DFT results

r2SCAN predicts that AgInPdZn (F-43m) has a D(E) averaged from about 0.2 eV below to about 0.2 eV above EF of 0.267 states/eV per atom and an average electron speed at the Fermi level of 13.12 10⁵ m/s.
WC gives Mn3Mo (Immm) (-2.4% biaxial strain in (001), no Poisson relaxation) a D(E) averaged from about 0.2 eV below to about 0.2 eV above EF of 1.371 states/eV per atom, an average electron speed at the Fermi level of 2.502 10⁵ m/s, a spin polarization near EF of 47.10 % and a largest atomic spin magnetic moment of 1.401 μ_B.
r2SCAN-L gives AgAuSn (R-3m) a D(E) averaged from about 0.2 eV below to about 0.2 eV above EF of 0.325 states/eV per atom and a total-energy difference E − E_F-43m of 21.00 meV atom⁻¹.
LDA (VWN) predicts that antiperovskite Er3InN has a D(E) averaged from about 0.2 eV below to about 0.2 eV above EF of 7.295 states/eV per atom, a spin polarization near EF of -95.18 % and a largest atomic spin magnetic moment of 2.520 μ_B.